Computed values

## ordered Sn0.375Ge0.625 (Cm, #8), (001) plane strained biaxially by +3%
GFN1-xTB (tight binding) results
remark: without LO-TO splitting
maximum zone-center phonon frequency (no LO-TO splitting): 235 cm^-1

## Co2N (Pnnm), +3.6% shear strain between [010] and [100]
HSE06 hybrid DFT results
remark: without LO-TO splitting
maximum zone-center phonon frequency (no LO-TO splitting): 679 cm^-1

## La3 O1 Sc1 (Pm-3m, #221)
GGA-PBEsol results
remark: without LO-TO splitting
maximum zone-center phonon frequency (no LO-TO splitting): 320 cm^-1

## Cu1 Rh1 Zr4 (Cmmm, #65)
GGA-PBEsol results
remark: without LO-TO splitting
maximum zone-center phonon frequency (no LO-TO splitting): 230 cm^-1

## Rb3BAs2 (C2/c)
GGA-PBEsol results
remark: without LO-TO splitting
maximum zone-center phonon frequency (no LO-TO splitting): 973 cm^-1

## Pt3 Rh1 (Pm-3m, #221)
GGA-PBEsol results
remark: without LO-TO splitting
maximum zone-center phonon frequency (no LO-TO splitting): 211 cm^-1

## Hg1 O6 Pt3 (Cmmm, #65)
GGA-PBEsol results
remark: without LO-TO splitting
maximum zone-center phonon frequency (no LO-TO splitting): 669 cm^-1

## I3 Rb2 Tl1 (Immm, #71), (001) plane strained biaxially by -1.5%
GGA-PBEsol results
remark: without LO-TO splitting
maximum zone-center phonon frequency (no LO-TO splitting): 99 cm^-1

## ordered HgPbAs0.5PSb0.5 (C2, #5)
GGA-PBEsol results
remark: without LO-TO splitting
maximum zone-center phonon frequency (no LO-TO splitting): 275 cm^-1

## Cd4 La1 Y1 (F-43m, #216)
HSEsol results
remark: without LO-TO splitting
maximum zone-center phonon frequency (no LO-TO splitting): 179 cm^-1

## As1 Be2 P1 Sr1 (I4mm, #107)
PET-OMAD-S (machine-learned potential) results
remark: without LO-TO splitting
maximum zone-center phonon frequency (no LO-TO splitting): 533 cm^-1

## Ge1 Nb1 Ru1 (P-6m2, #187)
HSE12s results
remark: without LO-TO splitting
maximum zone-center phonon frequency (no LO-TO splitting): 276 cm^-1

## Hg1 N1 O2 (P2_1/c, #14), under an applied pressure of 6 GPa
PET-MAD-S 1.6+D3(BJ) (machine-learned potential) results
remark: without LO-TO splitting
maximum zone-center phonon frequency (no LO-TO splitting): 1437 cm^-1

## O6 S1 Te1 (R-3, #148)
DFT-LDA results
remark: without LO-TO splitting
maximum zone-center phonon frequency (no LO-TO splitting): 809 cm^-1

## ordered MoS0.75Se0.25Te (P3m1, #156), (0001) plane strained biaxially by +1.6%
rVV10 results
remark: without LO-TO splitting
maximum zone-center phonon frequency (no LO-TO splitting): 390 cm^-1

## Hf1 Pt1 Zr1 (P4/nmm, #129)
PET-OMat-S (machine-learned potential) results
remark: without LO-TO splitting
maximum zone-center phonon frequency (no LO-TO splitting): 217 cm^-1